Computed values

Calculations on a neutral Ge vacancy in ZrGeO4 in Cmmm (24-atom cell) with PBEsol yield a mean radial shift ⟨Δr⟩ of the defect's first neighbours (negative if inward) of 0.301 angstrom and a largest atomic shift in the host crystal of 0.712 angstrom.
Calculations on a neutral vacancy on the tellurium sublattice (next to 3 Bi and 3 Sn) in SnBiSbTe4 in R3m, #160 (supercell of 28 atoms) with rev-vdW-DF2 yield a mean radial shift ⟨Δr⟩ of the defect's first neighbours (negative if inward) of -0.138 angstrom and a largest atomic shift in the host crystal of 0.216 angstrom.
Calculations on a neutral lithium antisite on the chromium site in lithium chromate(V) (Li3CrO4) in Pmn2_1, #31 (supercell of 32 atoms) with PBEsol yield a mean radial shift ⟨Δr⟩ of the defect's first neighbours (negative if inward) of 0.201 angstrom and a largest atomic shift in the host crystal of 0.823 angstrom.
Calculations on a neutral vacancy on the scandium sublattice in ScAlCS in Pmm2, #25 (supercell of 32 atoms) with PBE (remark: doubtful: the result may have an error that comes from the set-up or the analysis) yield a mean radial shift ⟨Δr⟩ of the defect's first neighbours (negative if inward) of 0.419 angstrom.
Calculations on a neutral vacancy on the ruthenium sublattice (next to 8 Al, 1 Pt and 5 Ru) in Ru2Pt2NiAl5 in P4mm, #99 (supercell of 40 atoms) with PBE yield a mean radial shift ⟨Δr⟩ of the defect's first neighbours (negative if inward) of -0.006 angstrom and a largest atomic shift in the host crystal of 0.068 angstrom.
With PBE, we obtain for a neutral nickel antisite on the silicon site in ScNi2Si2 in I4/mmm, #139 (supercell of 25 atoms) a mean radial shift ⟨Δr⟩ of the defect's first neighbours (negative if inward) of -0.002 angstrom and a largest atomic shift in the host crystal of 0.041 angstrom.
Calculations on a neutral Os vacancy in OsSe2 in Pa-3 (24-atom cell) with r2SCAN yield a mean radial shift ⟨Δr⟩ of the defect's first neighbours (negative if inward) of 0.041 angstrom and a largest atomic shift in the host crystal of 0.044 angstrom.
With PBEsol, we obtain for a neutral vacancy on the manganese sublattice (site 3 of 3) in caesium manganese chloride (CsMnCl3) in R3m, #160 (supercell of 30 atoms) a mean radial shift ⟨Δr⟩ of the defect's first neighbours (negative if inward) of 0.129 angstrom and a largest atomic shift in the host crystal of 0.216 angstrom.
Calculations on a neutral Zr-on-Si antisite (next to 2 Hf, 5 Si, 2 Ti and 1 Zr) in HfZrTi2Si8 in C222 (36-atom cell) with PBEsol yield a mean radial shift ⟨Δr⟩ of the defect's first neighbours (negative if inward) of 0.069 angstrom and a largest atomic shift in the host crystal of 0.195 angstrom.
With PBE, we obtain for a neutral Zr-on-Ti antisite (site 2 of 2) in HfZrTi2O8 in I-4m2 (36-atom cell) a mean radial shift ⟨Δr⟩ of the defect's first neighbours (negative if inward) of 0.105 angstrom and a largest atomic shift in the host crystal of 0.116 angstrom.
With r2SCAN, we obtain for a neutral palladium antisite on the silicon site (next to 2 Ni, 2 Pd and 5 Ru) in Ru4PdNi3Si4 in Pm, #6 (supercell of 24 atoms) a mean radial shift ⟨Δr⟩ of the defect's first neighbours (negative if inward) of 0.069 angstrom and a largest atomic shift in the host crystal of 0.278 angstrom.
Calculations on a neutral Zn-on-Cd antisite in ZnCdC2O6 in R-3 (40-atom cell) with PBE yield a mean radial shift ⟨Δr⟩ of the defect's first neighbours (negative if inward) of -0.132 angstrom and a largest atomic shift in the host crystal of 0.144 angstrom.
Calculations on a neutral N vacancy (site 1 of 8) in InAl3N4 in P3m1 (48-atom cell) with PBEsol yield a mean radial shift ⟨Δr⟩ of the defect's first neighbours (negative if inward) of -0.012 angstrom and a largest atomic shift in the host crystal of 0.309 angstrom.
With PBEsol, we obtain for a neutral vacancy on the chlorine sublattice in rock-salt silver monochloride (supercell of 32 atoms) a mean radial shift ⟨Δr⟩ of the defect's first neighbours (negative if inward) of -0.725 angstrom and a largest atomic shift in the host crystal of 0.725 angstrom.
Calculations on a neutral Al-on-In antisite in InAl2P3 in Imm2 (30-atom cell) with PBEsol yield a mean radial shift ⟨Δr⟩ of the defect's first neighbours (negative if inward) of -0.138 angstrom and a largest atomic shift in the host crystal of 0.139 angstrom.
Calculations on a neutral vacancy on the oxygen sublattice (next to 4 Mg and 2 Zn) in Mg4ZnO5 in C2/m, #12 (supercell of 30 atoms) with r2SCAN yield a mean radial shift ⟨Δr⟩ of the defect's first neighbours (negative if inward) of -0.047 angstrom and a largest atomic shift in the host crystal of 0.328 angstrom.
Calculations on a neutral vacancy on the silicon sublattice (site 2 of 2) in CSi5N8 in I-4, #82 (supercell of 56 atoms) with PBEsol yield a mean radial shift ⟨Δr⟩ of the defect's first neighbours (negative if inward) of 0.002 angstrom and a largest atomic shift in the host crystal of 0.086 angstrom.
With r2SCAN, we obtain for a neutral vacancy on the zinc sublattice (site 1 of 3) in MgZn3O4 in P3m1, #156 (supercell of 32 atoms) a mean radial shift ⟨Δr⟩ of the defect's first neighbours (negative if inward) of 0.175 angstrom and a largest atomic shift in the host crystal of 0.180 angstrom.
With PBEsol, we obtain for a neutral gallium antisite on the indium site in InGa2As3 in Cm, #8 (24-atom supercell under +0.8% (10-10) biaxial strain ({211} of the parent cubic lattice)) a mean radial shift ⟨Δr⟩ of the defect's first neighbours (negative if inward) of -0.120 angstrom and a largest atomic shift in the host crystal of 0.143 angstrom.
Calculations on a neutral silicon antisite on the germanium site (site 5 of 5) in SiGe5N8 in Pm, #6 (supercell of 28 atoms) with PBEsol yield a mean radial shift ⟨Δr⟩ of the defect's first neighbours (negative if inward) of -0.080 angstrom and a largest atomic shift in the host crystal of 0.087 angstrom.
Calculations on a neutral Pd vacancy (site 2 of 3) in Y3Pd4 in R-3 (28-atom cell) with r2SCAN yield a mean radial shift ⟨Δr⟩ of the defect's first neighbours (negative if inward) of -0.016 angstrom and a largest atomic shift in the host crystal of 0.054 angstrom.
Calculations on a neutral C vacancy in ScTaInC in P-6m2 (32-atom cell) with PBE yield a mean radial shift ⟨Δr⟩ of the defect's first neighbours (negative if inward) of 0.046 angstrom and a largest atomic shift in the host crystal of 0.047 angstrom.
With PBEsol, we obtain for a neutral vacancy on the carbon sublattice (site 3 of 3) in Si6C5Ge in R3, #146 (supercell of 24 atoms) a mean radial shift ⟨Δr⟩ of the defect's first neighbours (negative if inward) of -0.097 angstrom and a largest atomic shift in the host crystal of 0.188 angstrom.
Calculations on a neutral vacancy on the hafnium sublattice in YHfFe4 in F-43m, #216 (supercell of 24 atoms) with PBEsol yield a mean radial shift ⟨Δr⟩ of the defect's first neighbours (negative if inward) of 0.003 angstrom and a largest atomic shift in the host crystal of 0.429 angstrom.
With LDA, we obtain for a neutral vacancy on the oxygen sublattice in rutile vanadium(IV) oxide in P4_2/mnm, #136 (supercell of 24 atoms) a mean radial shift ⟨Δr⟩ of the defect's first neighbours (negative if inward) of 0.323 angstrom and a largest atomic shift in the host crystal of 0.368 angstrom.
With PBE, we obtain for a neutral vacancy on the arsenic sublattice (site 1 of 2) in Ga3PAs2 in P3m1, #156 (supercell of 24 atoms) a mean radial shift ⟨Δr⟩ of the defect's first neighbours (negative if inward) of -0.163 angstrom and a largest atomic shift in the host crystal of 0.575 angstrom.
Calculations on a neutral vacancy on the selenium sublattice (site 1 of 7) in Mo4SSe7 in P3m1, #156 (supercell of 36 atoms) with r2SCAN+D3(BJ) yield a mean radial shift ⟨Δr⟩ of the defect's first neighbours (negative if inward) of -0.026 angstrom and a largest atomic shift in the host crystal of 0.054 angstrom.
Calculations on a neutral vacancy on the oxygen sublattice (next to 1 Ti) in tetragonal barium titanium oxide (supercell of 30 atoms) with PBE yield a mean radial shift ⟨Δr⟩ of the defect's first neighbours (negative if inward) of 0.337 angstrom and a largest atomic shift in the host crystal of 0.337 angstrom.
Calculations on a neutral vacancy on the tellurium sublattice in CrSeTe in P3m1, #156 (supercell of 27 atoms) with rev-vdW-DF2 yield a mean radial shift ⟨Δr⟩ of the defect's first neighbours (negative if inward) of 0.171 angstrom and a largest atomic shift in the host crystal of 0.178 angstrom.
Calculations on a neutral vacancy on the oxygen sublattice (site 1 of 2) in KBa2Nb3O9 in P-3m1, #164 (supercell of 30 atoms) with PBEsol yield a mean radial shift ⟨Δr⟩ of the defect's first neighbours (negative if inward) of 0.073 angstrom and a largest atomic shift in the host crystal of 0.078 angstrom.
With PBEsol, we obtain for a neutral vacancy on the platinum sublattice in isoferroplatinum (Pt3Fe) (supercell of 32 atoms) a mean radial shift ⟨Δr⟩ of the defect's first neighbours (negative if inward) of -0.059 angstrom and a largest atomic shift in the host crystal of 0.070 angstrom.
With PBEsol, we obtain for a neutral vacancy on the germanium sublattice in GeSi2N4 in I-42d, #122 (supercell of 28 atoms) a mean radial shift ⟨Δr⟩ of the defect's first neighbours (negative if inward) of 0.086 angstrom and a largest atomic shift in the host crystal of 0.139 angstrom.